Calculated properties

ZrTi2N3 (space group P-3m1, trigonal), (0001) plane strained biaxially by +3%, remaining dimensions unchanged by DFT (PBE) => density of electronic states g(E) within roughly 0.2 eV on either side of the Fermi level 0.390 states/eV per atom